Calculated properties

According to HSE06-D3(BJ)//r2SCAN+rVV10 with a ωB97M-V cluster correction, the etch step (*Ge)2(*GeCl)SiCl + Cl(g) → (*Ge)2SiCl2 + *GeCl• (Cl• breaking the Si-Ge dimer bond, from the Si side) on Si0.5Ge0.5(100)-(2×1), with one Cl on each dimer atom (at a site where one Si atom starts bonded to Cl at 2.04, Ge at 2.38, Ge at 2.39, Ge at 2.46 Å, 1.22 nm² cell) (remark: r2SCAN+rVV10 missed its lab check on barriers; its electronic state is in doubt; one random arrangement of the alloy; semilocal DFT tends to lower or remove radicals' barriers) has an activation barrier in the reverse direction of 0.62 eV.

According to GGA-PBEsol, O-deficient orthorhombic Pca2_1 Hf0.5Zr0.5O2 with uncompensated vacancies on 3.12% of the O sites (Hf16Zr16O62 SQS (one configuration), (001) film strained biaxially by -2%, collective polarization reversal, anions crossing the cation planes, Pbcm-mediated) (remark: not checked against measurements) has a polarization reversal barrier of 118.2 meV per formula unit, an energy of the switched state relative to the initial state, with the dopant sites unchanged of 2.0 meV per formula unit and a Ps = ΔP/2 along the c axis of 64.7 μC/cm2.

According to CCSD(T)//ωB97X-D3(BJ), the gas-phase dissociative ionization e⁻ + WCp(CO) → W(CO) + Cp⁺ + 2 e⁻ (remark: not checked against measurements; a ground state's spin is unsure) has a thermodynamic threshold (T = 0 K) of 13.02 eV.

According to r²SCAN, the polar Pca2₁ phase of ZrO2 with 6.25 cat.% Al and H on 3.12% of anion sites (no applied stress, one quasirandom Zr30Al2O62H2 supercell, single-domain homogeneous reversal, Pbcm-mediated, O crossing from one side of the cation planes to the other) (remark: not checked against measurements) has a polarization reversal barrier of 149.4 meV per formula unit, an energy of the switched state relative to the initial state, with the dopant sites unchanged of 31.4 meV per formula unit and a Ps = ΔP/2 along the c axis of 75.5 μC/cm2.

At the HSE06 on r2SCAN geometries level, a single interstitial Co atom in a-As2Se3 (q = 0, average of the lowest-energy sites of the cells) (remark: not checked against measurements; a learned potential made the glass; the guest binds to a flaw of the glass in some cells; this method may prefer other sites) shows a solution energy relative to a free cobalt atom of -3.86 eV.

At the LC-ωPBE-D3(BJ)/SMD//B3LYP-D4 level, Sn-O scission by H3PO4(aq) in Sn(OH)3-OSn(OH)2CH3 (Sn-oxo resist cluster model) (3 additional explicit water molecules, 1 M etchant, alternative to the lowest pathway found, incoming group binds to the metal first) (remark: this method missed its lab check; rough, as a constrained structure stands in for a saddle; the metal has fewer neighbors than in many solids, so may react far more easily than its film; the metal may hold too few waters; ωB97M-V's barriers on metals are below measured ones; forms with a further bridge, which can be much lower, were left out) shows a ΔG‡ at 25 °C (maximum rise in G from the reactants or any prior minimum) of 43.2 kJ/mol.

At the ωB97M-V/SMD//B3LYP-D4 level, the first transition state in water of acid Si-O bond hydrolysis in Si(OSiH3)(OH)2-OSiH3, cluster model of SiO2, with H3O⁺ (4 further explicit waters, etchant at 1 mol/L, associative path; at this point: Si-O forms) shows a Si-O WBO (bond to leaving group) of 0.68, a partial charge on the central Si from IAO population analysis of 1.90 e, a charge of the departing O atom in the intrinsic atomic orbital basis of -1.00 e and a Wiberg bond order (WBO) of the forming silicon–oxygen bond of 0.23.

According to r²SCAN, an O atom (bonded to 1 In and 2 Ga; 2.64 Å from the defect) at interstitial H (charge -1; as H on metal; nearest metals In at 1.7 Å, Ga at 2.3 Å, Ga at 2.7 Å, Ga at 2.9 Å and Ga at 3.0 Å) in amorphous oxide of In and Ga in the atomic ratio 1:5 (remark: not checked against measurements; a learned potential made the glass; usually not the lowest form at this charge; includes a lasting rearrangement of the glass; without the cell's charged background, about 0.2 eV higher per unit of positive charge; with the core hole its sign may differ) has an O 1s binding energy shift in the initial-state approximation, relative to the O mean in the pristine film of -0.02 eV and an initial-state chemical shift of the O 1s XPS binding energy from the same atom's defect-free value of 0.02 eV.

At the PBEsol on HSE06 geometries level, the point defect F_O in zircon (ZrSiO4) (charge 0, spin 1/2, about Cs symmetry, nucleus: Zr with 8 O at 2.12 to 2.31 Å, 3.63 Å from the atom with the most spin) (remark: hardly checked against measurements for such a metal; this charge is never the stable one; the orbital term is left out, and may be large; the isotropic part lacks core polarization) shows a ⁹¹Zr anisotropic hyperfine coupling constant b (A∥ = a + 2b) of -0.65 MHz.

At the r²SCAN level, an extra Si atom in amorphous W64B20N16 (relaxed from the largest voids, mean over sites) (remark: a learned potential made the glass) shows a q_Bader(Si) at the lowest-barrier saddle point of 0.79 e, a Bader atomic volume of Si at the saddle point of the lowest-barrier jump of 11.5 Å^3, a Si magnetic moment at the saddle point of the easiest hop of 0 μB and a first-neighbor distance of Si at the saddle of the hop with the lowest activation energy of 1.88 Å.

According to PBE0-D3(BJ)//ωB97X-D3(BJ), the vapor-phase oxidative addition (OA) step Ru(CO)4 + HBr → RuHBr(CO)4 (remark: the same calculation in ωB97M-V missed its lab check on transition metals' reaction enthalpies) has a ΔrH(298 K) of -150.6 kJ/mol.

At the r²SCAN level, the point defect Y_W in tetragonal W2N (ditungsten nitride) (I4_1/amd, #141) shows a Bader charge on Y of 1.54 e, a magnetic moment on the Y atom of 0 μB, a relaxation volume of 8.4 Å^3 and a shortest Y-N interatomic distance of 2.25 Å.

According to r2SCAN+rVV10//rev-vdW-DF2, NH3 adsorbed on Mo(321) precovered with 1.2 C6H6 per nm² (1.67 nm² cell) (remark: the same calculation in rev-vdW-DF2 missed its lab check on clean surfaces; the clean surface's cell may differ in width) has a change in adsorbate binding energy from the clean surface (positive = weakened, negative = strengthened) of 0.14 eV.

According to r²SCAN, an O atom (bonded to 4 Zn; 3.01 Å from the defect) at interstitial H (charge -1; as H on metal; nearest metals Zn at 1.7 Å, Zn at 1.8 Å, Zn at 2.8 Å, Zn at 3.1 Å and In at 3.5 Å) in amorphous In-Zn oxide (In:Zn = 1:1) (remark: such values missed their lab check; a learned potential made the glass; usually not the lowest form at this charge) has a C_Q(¹⁷O) of 2.52 MHz and an asymmetry parameter of the nuclear quadrupole interaction of 0.51.

At the HISS level, Ag on Zn's site in zinc-blende ZnS (F-43m) (net spin 1 μB at charge 0 and 0 μB at charge -1) (remark: such values missed their lab check) shows a PL band width W(0 K) for electron capture by the 0 state of 0.22 eV and a free-to-bound emission linewidth at 0 K (hole capture in charge state -1) of 0.20 eV.

At the rev-vdW-DF2 level, the band of the C-C stretch of CH3 bonded to C (mixed with the N-C stretch of CH3 bonded to N; the higher in wavenumber of 2 such; 3 modes per cell) at the reacting site after the step O-H* + Hf(NEtMe)4 → O-Hf(NEtMe)3* + HNEtMe on SiO2(101) (α-cristobalite, 4.9 single silanols/nm²) (computational cell 1.6 nm² in area) (remark: the product may have lower forms) shows a ⟨d⟩ of the stretching bonds of 1.527 Å.